Computed values

Compound, Symmetry, Theory, Result
triclinic C12H13CuNO3, P-1, r2SCAN+rVV10, energy above hull 204 meV/atom; cohesive energy 4.89 eV/atom; density 1.67 g/cm³
monoclinic AgCuGa2Te2Se2, C2, r2SCAN+rVV10, bulk modulus 59 GPa
monoclinic Y8CuAg2, C2/m, r²SCAN, computed band gap 0.00 eV
tetragonal SrCa2MgRh, P4/mmm, r²SCAN, quadrupole coupling size (Ca) 4.15 MHz; highest NQR line (Ca) 0.888 MHz; field gradient Vzz (Mg) -2.73 ×10²¹ V/m²; field gradient's asymmetry (Mg) 0.00; quadrupole coupling size (Mg) 13.2 MHz; highest NQR line (Mg) 3.95 MHz
tetragonal YRhPtSi2, P4/nmm, r²SCAN, interband ε2 (0.5 eV) 33; interband ε2 (0.75 eV) 43; interband ε2 (1 eV) 37; interband ε2 (1.25 eV) 28; interband ε2 (1.5 eV) 18; interband ε2 (2 eV) 13
orthorhombic Fe3Ni3Ir2, Immm, r2SCAN + SOC, magnetic anisotropy constant 5.84 MJ/m³; magnetic anisotropy energy 0.59 meV per magnetic atom
FeGaO3, P1, r2SCAN+U, hole mass (at 16° from a) 4.3 m_e; hole mass (at 14° from [11−1]) 6.0 m_e; hole mass (at 17° from [011]) 20 m_e
orthorhombic LiMgAsO4, Pnma, r²SCAN, electron mass (along c) 0.49 m_e; electron mass (along a) 0.53 m_e; electron mass (along b) 0.54 m_e